Calculated properties

Calculations on LaFe₂Ge₂ in I4/mmm (+1.6% strain applied along the [100] axis) with r²SCAN+SOC yield a near-Fermi-level density of states (DOS, window half-width ≈ 0.2 eV) of 0.660 states/eV per atom.
Calculations on Ti₂MoZn₃ in P4/mmm with r²SCAN+SOC yield an E_form of -0.1 eV/atom.